compound & space group & case & functional & result \\
\hline
InAlB2N4 & Pmm2 & - & r²SCAN & min. optical phonon freq. at Γ (imag. as negative) 158.6 cm⁻¹ \\
Sn2PbSi5 & P-42m & -2.25% uniaxial strain along [001], other dimensions held & PET-MAD-S 1.6 (machine-learned potential) & min. optical phonon freq. at Γ (imag. as negative) 53.87 cm⁻¹ \\
TaSe2 & R-3m & - & optPBE-vdW & min. optical phonon freq. at Γ (imag. as negative) 138.2 cm⁻¹ \\
Ta4NbMoC3 & P3m1 & - & GGA-PBEsol & min. optical phonon freq. at Γ (imag. as negative) 62.37 cm⁻¹; ρ_ab (phonon-limited, 300 K) 19.48 μΩ-cm; c-axis electron-phonon resistivity at 300 K 15.26 μΩ-cm; electron-phonon coupling parameter 0.227; electronic mean free path at T = 300 K 13.04 nm \\
ordered Sr0.25Ca0.75O & Pm-3m & +3% biaxial strain parallel to (001), zero out-of-plane strain & r2SCAN+D3(BJ)-ATM & min. optical phonon freq. at Γ (imag. as negative) 133.4 cm⁻¹; average electronic part of the relative permittivity 3.510; isotropically averaged refractive index n(λ → ∞) 1.874; n_e − n_o 0.006 \\
MoNi2 & P6/mmm & - & MACE-MPA-0 (machine-learned potential) & min. optical phonon freq. at Γ (imag. as negative) 109.9 cm⁻¹ \\
B2 TiCo & - & +2.25% shear deformation between [001] and [110] & PET-OMat-S (machine-learned potential) & min. optical phonon freq. at Γ (imag. as negative) 212.3 cm⁻¹ \\
epsilon-Ti2N & P42/mnm & - & PET-OMat-S (machine-learned potential) & min. optical phonon freq. at Γ (imag. as negative) 231.4 cm⁻¹ \\